HISS run on Na2GaF5 (P4/mmm) finished: lowest zone-center optical phonon frequency (negative if imaginary) = -120.7 cm-1
hybrid DFT (HSE06) run on GaMnGe (P4/nmm), uniaxial strain ∥ [100]: -1.6% finished: DOS near E_F (about ±0.2 eV) = 0.216 states/eV per atom, spin polarization near the Fermi level = 2.36 %, highest spin moment of any atom = 3.996 μB; vs measured: unstrained GaMnGe (Cu2Sb type, P4/nmm): ordered moment = 1.66 μB (for Mn, M(I) site)
HSEsol run on Ca2SF2 (P-3m1), [0001]–[1-100] shear strain: +4.5% finished: calculated band gap = 4.62 eV
DFT-PBEsol run on In2Na2OSe3 (C2) (remark: doubtful) finished: static dielectric constant ε_0 = 10.0